{"formula": "the reaction C2* → 2 C* on Mo(111)", "xc": "RPBE//rev-vdW-DF2", "forward barrier E_a,fwd, referenced to the adsorbed reactant [eV]": 1.92}
{"formula": "amorphous In-Ga-Zn oxide (In:Ga:Zn = 2:1:3)", "case": "O atom (bonded to 1 Ga and 3 Zn; 3.77 Å from the defect) at interstitial H (charge -1; as a hydroxyl; nearest metals Zn at 2.4 Å, Zn at 2.5 Å, In at 2.6 Å, In at 2.6 Å and In at 2.7 Å)", "xc": "LAK on r2SCAN geometries", "remark": "such values missed their lab check; a learned potential made the glass; metals trap two of the electrons, and in HSE06 such forms are almost never as stable as charge +1; includes a lasting rearrangement of the glass", "C_Q(¹⁷O) [MHz]": -2.41}